Formula	Symmetry	Case	Method	Remark	Calculated band gap [eV]
Pt1 Se6 V2	C2/m	2D sheet, layer number N = 1	PBEsol	-	0.00
Cu2 Mg1 S2 Se2 Si1 (110)	Fmm2	11.0 Å thick film	LDA	-	0.92
Na3AgAl2B2S8	C2	-	HSE06	-	3.77
Ca1 O3 Zr1 (11-20)	R3c	5.6 Å thick film	HSEsol	-	4.88
Np2Pd2In	P4/mbm	-	HSE06	not the ground state	0.00
Al4 Co1 Cu4 Ni1 Pt2 Ta4	I-42m	-	HSEsol	-	0.00
Ba1 Ir2 Sn2	-	(010) slab, thickness ≈ 12 Å, indices referred to the ordered cell	HSE06	-	0.00
Ba6Ru2N6O	R-3	-	r²SCAN	-	0.00
La3 O12 Y5	Pm	-	HSE06	-	3.88
As1 In5 Sb4 (11-20)	R-3m	6.3 Å thick film	HSE06	-	0.00
Co1 S1 Se1 (001)	P2_13	5.6 Å thick film	PBEsol+SOC	-	0.28
Nb4Co3	P6/mmm	-	HISS	-	0.00